When the transition state of the gas-phase reaction Ru(cyclo[CHCHCHCHN])(EtCp) + SiF(OSiH3)3 → Ru(cyclo[CHCHCHCHN])F + Si(OSiH3)3(cyclo[C(CH2CH3)CHCHCHCH]) (singlet path; second reactant: a molecular model of a fluoride; surface modeled: silica) is calculated with ωB97X-D3(BJ), the d(Ru–C) of the breaking bond is 2.15 Å, the MBO(Ru–C) for the breaking bond is 2.20, the d(Si–F) of the breaking bond is 1.79 Å, the MBO(Si–F) for the breaking bond is 0.69, the Ru-F distance (forming bond) is 2.42 Å and the forming-bond Ru-F Mayer BO is 0.16.
When the product complex of the gas-phase reaction Ru(C2H5)Cp(CO)2 + Si(OH)3(Si(OH)3) → Ru(Si(OH)3)(C2H5)(CO)2 + Si(OH)3(cyclo[CHCHCHCHCH]) (singlet; second reactant: a molecular model of an oxygen vacancy, which is an Si-Si bond; surface modeled: silica) is calculated with ωB97X-D3(BJ), the Ru–C separation for the bond that undergoes scission in the reaction is 2.52 Å, the Mayer bond index of the Ru-C bond that the reaction cleaves is 0.55, the length of the Si-Si bond cleaved in the reaction is 4.56 Å, the Mayer bond order of the silicon–silicon bond that breaks during the reaction is 0.00, the Ru–Si distance (bond formed in the reaction) is 2.30 Å and the Ru-Si Mayer bond order (bond formed by the reaction) is 0.92.